Calculated properties

Formula & Symmetry & Case & Method & Result \\
\hline
HfPdZn₄ & P6/mmm & - & optPBE-vdW & density of electronic states g(E) within roughly 0.4 eV on either side of the Fermi level 0.354 states/eV per atom \\
ScZr₃Pd₁₂ & P4/mmm & cobalt-for-palladium substitution (Co_Pd) (site 4 of 5), sublattice concentration 1/24 & r2SCAN & density of electronic states g(E) within roughly 0.4 eV on either side of the Fermi level 0.149 states/eV per atom; spin polarisation in the vicinity of the Fermi level -45.27 %; cell spin magnetic moment 1.348 μB; largest atomic spin magnetic moment 1.645 μB \\
Ba2Ag3ZnAl4 & P-4m2 & neutral Ba interstitial, 30-atom cell & BEEF-vdW & density of electronic states g(E) within roughly 0.4 eV on either side of the Fermi level 0.521 states/eV per atom \\
Ca₂Ir₄ZnGe₃ & C222 & - & HSE06 & density of electronic states g(E) within roughly 0.4 eV on either side of the Fermi level 0.288 states/eV per atom \\
In₇N₃P₃As & Cm & - & HSE06 & density of electronic states g(E) within roughly 0.4 eV on either side of the Fermi level 0.027 states/eV per atom \\
Sc₄Ir₇Ge₆ & Im3̄m & - & r2SCAN & density of electronic states g(E) within roughly 0.4 eV on either side of the Fermi level 0.376 states/eV per atom \\
W3Mo & C2/m & - & AM05 & density of electronic states g(E) within roughly 0.4 eV on either side of the Fermi level 0.518 states/eV per atom \\
IrPd3 & I4/mmm & neutral Pd vacancy (site 1 of 2), 32-atom cell & r2SCAN & density of electronic states g(E) within roughly 0.4 eV on either side of the Fermi level 1.405 states/eV per atom \\
Ba5Bi2P & P-1 & - & MS1 & density of electronic states g(E) within roughly 0.4 eV on either side of the Fermi level 0.554 states/eV per atom \\
Ca₃Pd₈Au & R3m & zinc-for-gold substitution (Zn_Au), sublattice concentration 1/4 & PBEsol & density of electronic states g(E) within roughly 0.4 eV on either side of the Fermi level 0.541 states/eV per atom \\
Sr₂Pt₅Ag₅ & Pmmm & lithium-for-silver substitution (Li_Ag) (12-fold site), sublattice concentration 1/10 & LDA & density of electronic states g(E) within roughly 0.4 eV on either side of the Fermi level 0.375 states/eV per atom \\
W2TiMoS8 & P3m1 & Bi substituting for Mo, 1 in 4 & rVV10 & density of electronic states g(E) within roughly 0.4 eV on either side of the Fermi level 0.268 states/eV per atom \\
Hf2GaC & Cmcm & - & PBEsol & density of electronic states g(E) within roughly 0.4 eV on either side of the Fermi level 0.317 states/eV per atom \\
MgRuNiGa & Pmmm & - & PBEsol & density of electronic states g(E) within roughly 0.4 eV on either side of the Fermi level 0.628 states/eV per atom \\
TaW₄ & I4/m & neutral tantalum vacancy (V_Ta), periodic cell with 25 atoms & HSE12 & density of electronic states g(E) within roughly 0.4 eV on either side of the Fermi level 0.392 states/eV per atom \\
Zr₂Cu₂Zn & P4/mbm & mercury-for-zinc substitution (Hg_Zn), sublattice concentration 1/6 & r2SCAN+SOC & density of electronic states g(E) within roughly 0.4 eV on either side of the Fermi level 0.815 states/eV per atom \\
CaCu₂O₃ & Pmmn & palladium-for-copper substitution (Pd_Cu), sublattice concentration 1/16 & PBEsol & density of electronic states g(E) within roughly 0.4 eV on either side of the Fermi level 0.280 states/eV per atom \\
Ca₅GaGe₂ & I4/mcm & antimony-for-germanium substitution (Sb_Ge), sublattice concentration 1/8 & r2SCAN+SOC & density of electronic states g(E) within roughly 0.4 eV on either side of the Fermi level 0.557 states/eV per atom \\
Ba₂Mg₃Al & R3̄m & - & LDA & density of electronic states g(E) within roughly 0.4 eV on either side of the Fermi level 0.809 states/eV per atom \\
hexagonal tantalum disilicide & - & - & HSE06 & density of electronic states g(E) within roughly 0.4 eV on either side of the Fermi level 0.250 states/eV per atom \\
MnIr₂Al₃ & P4/mmm & germanium-for-aluminum substitution (Ge_Al) (8-fold site), sublattice concentration 1/12 & HSE06 & density of electronic states g(E) within roughly 0.4 eV on either side of the Fermi level 0.227 states/eV per atom; spin polarisation in the vicinity of the Fermi level -45.32 %; cell spin magnetic moment 12.28 μB; largest atomic spin magnetic moment 3.630 μB \\
MnFeAu₈Zn₆ & I4/mmm & - & PBEsol & density of electronic states g(E) within roughly 0.4 eV on either side of the Fermi level 0.427 states/eV per atom; spin polarisation in the vicinity of the Fermi level -34.63 %; largest atomic spin magnetic moment 3.671 μB; ΔE_mix vs. P4/mmm MnAu₄Zn₃ and P4/mmm FeAu₄Zn₃ 3.210 meV atom⁻¹ \\
Ti₄Nb₃Pd & Pmmm & - & vdW-DF2 & density of electronic states g(E) within roughly 0.4 eV on either side of the Fermi level 1.467 states/eV per atom \\
CaCu₂AlS₄ & I4̄2m & - & r2SCAN+D3(BJ)-ATM & density of electronic states g(E) within roughly 0.4 eV on either side of the Fermi level 0.365 states/eV per atom \\
SrAuAg & Pnma & - & HSE06 & density of electronic states g(E) within roughly 0.4 eV on either side of the Fermi level 0.294 states/eV per atom \\
Mg₂Au & Pnma & neutral magnesium-on-gold antisite (Mg_Au), periodic cell with 24 atoms & EV93 & density of electronic states g(E) within roughly 0.4 eV on either side of the Fermi level 0.337 states/eV per atom \\
ordered TaSe₀.₇₅S₁.₂₅ & Cm & - & HSEsol & density of electronic states g(E) within roughly 0.4 eV on either side of the Fermi level 0.366 states/eV per atom \\
W₅AlN₆ & P3m1 & neutral tungsten-on-aluminum antisite (W_Al), periodic cell with 48 atoms & r2SCAN & density of electronic states g(E) within roughly 0.4 eV on either side of the Fermi level 0.493 states/eV per atom \\
Y₂Ta₂C₃ & P1̄ & neutral carbon vacancy (V_C) (next to 2 Ta), periodic cell with 35 atoms & r2SCAN & density of electronic states g(E) within roughly 0.4 eV on either side of the Fermi level 0.460 states/eV per atom \\
Ti₅Sn₂ & C2/m & scandium-for-titanium substitution (Sc_Ti) (site 1 of 3), sublattice concentration 1/20 & r2SCAN+D3(BJ) & density of electronic states g(E) within roughly 0.4 eV on either side of the Fermi level 0.973 states/eV per atom \\
NbMo₄Pt₂Cu & P4̄m2 & - & r2SCAN+rVV10 & density of electronic states g(E) within roughly 0.4 eV on either side of the Fermi level 0.723 states/eV per atom \\
niobium gallium carbide MAX phase & - & tin-for-gallium substitution (Sn_Ga), sublattice concentration 1/8 & HSE06 & density of electronic states g(E) within roughly 0.4 eV on either side of the Fermi level 0.319 states/eV per atom \\